Cu₂HgF₄ (C2/c) / r2SCAN / nearest neighbours (Cu–F) 1.89 Å / nearest neighbours (Hg–Hg) 2.78 Å
AgBi₂Se₄ (C2/m) / r2SCAN+rVV10 / volume 27.2 Å³/atom
Ag₂Sn₃Se₆ (C2/m) / r2SCAN / colour CIELAB (L*) 68 / colour CIELAB (a*) 0.00 / colour CIELAB (b*) 6 / colour CIELAB (C*) 6
FeNi₃Pd (P1̄) / r2SCAN / net magnetic moment 1.12 μB/atom
La₂NiRuB₂N₂ (P4̄m2) / r2SCAN / colour CIELAB (L*) 73 / colour CIELAB (a*) -3 / colour CIELAB (b*) 7 / colour CIELAB (C*) 8
Rb₂ErTmSe₄ (P2/m) / r2SCAN+rVV10 / volume 29.3 Å³/atom
Na₂Sn(OH)₆ (R3̄) / r2SCAN+rVV10 / bulk over shear modulus 1.53 / longitudinal sound speed 4.65 km/s / transverse sound speed 2.75 km/s / mean sound speed 3.04 km/s / Debye temperature 432 K / minimum lattice thermal conductivity 1.3 W/(m K)
La₃Pd₄As₄ (Immm) / r2SCAN / absorption of a small sphere in water (400 to 700 nm) 14 μm²/μm³ / absorption of a small sphere in water (700 to 1350 nm) 6.3 μm²/μm³